Calculated properties

When gaseous Sn(CH3S)Cl3 is calculated with ωB97X-D3(BJ), the molecular dipole moment is 2.65 D.